Simulation summary

compound  symmetry  case  functional  remark  result
SiO2 on Si(001) (model 2)  -  Si atom (bonded to 3 Si at 2.35 to 2.41 Å; 0.0 Å from the defect's centre; 0.9 Å into the Si from the interface) at a Si dangling bond (backed by three Si, a model of the Pb1 centre) (charge -1; 0.9 Å into the Si from the interface) in a stack  HSE06 ΔSCF  atoms' shifts narrowly missed their lab check; one small model of the interface; the frozen core made Si's shifts 12% too large in test molecules  Si 2p core-level shift relative to the same atom in the defect-free structure -1.70 eV
diamond cubic elemental silicon  Fd-3m  interstitial Zn atom (Znᵢ), charge 0, atom: Si with 4 Si at 2.36 to 2.41 Å and 1 Zn at 2.46 Å, 2.5 Å from the defect  HSE06 ΔSCF on r2SCAN geometries  such values missed their lab check; one k-point can split like atoms by about 0.3 eV; the frozen core may make Si's shifts 10 to 20% too large  Si 2p core-level shift relative to the perfect crystal 0.25 eV